Within HSE06-D3(BJ) on r²SCAN+rVV10 geometries, a bilayer of α-In2Se3-type Al2Te3 (fourfold side down) in AbBcA CbBaC stacking (site order: bottom to top, uppercase = anion) (remark: not checked against measurements; rough, as the gap is nearly or fully closed; sensitive to the layer spacing, which this method didn't relax) is found to have a stacking energy relative to AbBcA BaAcB of 1.74 meV per unit cell.